Mg2VO4 (space group I4_1/amd, #141); HSE06 with independent particles; electronic permittivity by independent particles on HSE06's bands 3.60; absorption coefficient at 193 nm on HSE06's bands 29.02 per μm
LiCa3OsO6 (space group R-3c, #167); HSE06 with independent particles; electronic permittivity by independent particles on HSE06's bands 4.14; absorption coefficient at 193 nm on HSE06's bands 19.49 per μm
Ag2SnTeSe2 (space group Cmc2_1, #36); HSE06 with independent particles; electronic permittivity by independent particles on HSE06's bands 8.05; absorption coefficient at 248 nm on HSE06's bands 78.70 per μm
Na5CoO2Se (space group P4/mmm, #123); HSE06 with independent particles; electronic permittivity by independent particles on HSE06's bands 3.53; absorption coefficient at 193 nm on HSE06's bands 54.47 per μm
MgMnPF (space group P4/nmm, #129); HSE06 with independent particles; electronic permittivity by independent particles on HSE06's bands 7.84; absorption coefficient at 248 nm on HSE06's bands 73.91 per μm
Cu2CdSiTeSe3 (space group Cm); HSE06 with independent particles; electronic permittivity by independent particles on HSE06's bands 7.36; absorption coefficient at 248 nm on HSE06's bands 85.30 per μm
BaMnBiF (space group P4/nmm, #129); HSE06 with independent particles; electronic permittivity by independent particles on HSE06's bands 7.66; absorption coefficient at 193 nm on HSE06's bands 109.77 per μm
ordered CuInSe0.5S1.5 (space group C2, #5); HSE06 with independent particles; electronic permittivity by independent particles on HSE06's bands 6.44; absorption coefficient at 248 nm on HSE06's bands 43.56 per μm